Crystal  System  Functional  Remark  Result
H<sub>2</sub>O<sub>2</sub> oxidation of the Ge–Ge linkage of Ge(GeH<sub>3</sub>)(OH)F-GeH<sub>3</sub> (a molecular model of germanium) in water  3 extra explicit H2O, [etchant] = 1 M, multistep oxidation pathway  LC-ωPBE-D3(BJ)/SMD//B3LYP-D4  this method missed its lab check  Gibbs free energy of the reactant complex relative to the separated reactants at 25 °C 20.4 kJ mol⁻¹; Gibbs activation energy ΔG‡ of TS1 measured from the separate reactants (2 H transfers with formation of the Ge-O bond, 25 °C) 67.6 kJ mol⁻¹; ΔG(INT) vs. separated reactants (adduct, 25 °C) 68.1 kJ mol⁻¹; ΔG(isolated reactants → TS2) at 25 °C (Ge-O forms while Ge-Ge and O-O break in TS2) 139.6 kJ mol⁻¹; ΔG(separated reactants → product complex) at 25 °C -359.5 kJ mol⁻¹
germanium (Ge)  interstitial Mn atom, at the measured lattice, charge +1, spin 2, about C3v symmetry, nucleus: Ge with 4 Ge at 2.45 Å, 4.91 Å from the atom with the most spin  HSE06  the isotropic part lacks core polarization  isotropic component of the germanium-73 hyperfine tensor 3.83 MHz; uniaxial part (A∥ − A<sub>iso</sub>)/2 of the Ge-73 hyperfine tensor -0.11 MHz
amorphous InGaO_x (In/Ga = 3/1)  O atom (neighbours Ga at 1.91 Å (which has 4 O), In at 2.25 Å (5 O), In at 2.26 Å (5 O), In at 2.53 Å (6 O); 3.18 Å from the defect) at an O vacancy (charge +2; the missing O was bonded to 2 In and 2 Ga; nearest metals Ga at 2.3 Å, In at 2.3 Å, Ga at 2.4 Å, In at 2.6 Å and Ga at 3.4 Å)  r2SCAN with a full core hole  such values missed their lab check; a learned potential made the glass; includes a lasting rearrangement of the glass  O K-edge XAS onset shift vs. the same atom in the defect-free structure 0.62 eV; O K-edge absorption centroid shift relative to the same atom without the defect -0.24 eV
Y solute atom in the [001]-tilt Σ5 (310) symmetric grain boundary of bcc Mo  0.78 nm² per solute atom  PBEsol  the same calculation in r2SCAN missed its lab check  solute segregation energy to the lowest-energy site from a substitutional site in bulk Mo (negative if bound) -1.02 eV